Within r²SCAN+rVV10, Co₅SiP₂ (#129) (remark: the magnetic order is undecided) is found to have a magnetization M of 0.0 Bohr magnetons per atom.

NdFeO₃ (neodymium ferrite) (#167) was studied in r²SCAN+U (remark: 4f moments left out), where its magnetization M equals 0.0 Bohr magnetons per atom.

Within r2SCAN, orthorhombic trichromium dicarbide (without spin polarization) is found to have a volumetric mass density of 6.93 g/cc, an atomisation energy per atom of 5.11 eV/atom and a DOS(EF) of 0.658 per eV per atom. When Cr3C2 (orthorhombic, Pnma) is measured, the density is 6.68 g/cm³ (X-ray density) and the cohesive energy is 5.67 eV per atom (atomization energy from thermochemical data at 298 K).

FeMoF₆ (#13) was studied in r²SCAN+U, where its theoretical electronic band gap equals 1.8 eV.